Computed values

GGA-PBE run on ordered AlSb0.5P0.5 (R-3m, #166) finished: mass density = 4.314 g/cm^3, mean nearest-neighbor separation = 2.636 Å, unit-cell edge length a = 3.708 Å, c = 20.04 Å, ⟨d⟩ from the Sb site to its 6 NNs = 2.904 Å
r2SCAN meta-GGA run on AgHgPS3 (Cc, #9) finished: mass density = 5.457 g/cm^3, mean nearest-neighbor separation = 2.244 Å, unit-cell edge length a = 6.500 Å, lattice parameter b = 11.19 Å, c = 7.848 Å, conventional unit-cell parameter β = 111.8 °
GGA-PBEsol run on ordered GeS0.5Se0.5 (R-3m, #166) finished: mass density = 5.258 g/cm^3, mean nearest-neighbor separation = 2.715 Å, unit-cell edge length a = 3.856 Å, c = 37.72 Å, ⟨d⟩ from the Ge site to its 6 NNs = 2.726 Å
GGA-PBEsol run on Ga2AlAs3 (Cm) finished: mass density = 4.750 g/cm^3, mean nearest-neighbor separation = 2.454 Å, unit-cell edge length a = 17.46 Å, lattice parameter b = 4.012 Å, c = 8.022 Å, conventional unit-cell parameter β = 103.3 °
GGA-PBE run on TiZr2VN4 (P4mm, #99) finished: mass density = 6.420 g/cm^3, mean nearest-neighbor separation = 2.106 Å, unit-cell edge length a = 3.145 Å, c = 8.818 Å, ⟨d⟩ from the Ti site to its 6 NNs = 2.195 Å
GGA-PBE run on Sc2InN3 (P-3m1, #164) finished: mass density = 5.674 g/cm^3, mean nearest-neighbor separation = 2.273 Å
GGA-PBE run on ZrWN (P3m1, #156) finished: mass density = 11.34 g/cm^3, mean nearest-neighbor separation = 2.177 Å, unit-cell edge length a = 3.163 Å, c = 4.886 Å, ⟨d⟩ from the N site to its 6 NNs = 2.194 Å
GGA-PBEsol run on MoPd2Co3Si3 (Amm2, #38) finished: mass density = 8.523 g/cm^3, mean nearest-neighbor separation = 2.333 Å, unit-cell edge length a = 3.667 Å, lattice parameter b = 10.34 Å, c = 5.857 Å, ⟨d⟩ from the Mo site to its 15 NNs = 2.779 Å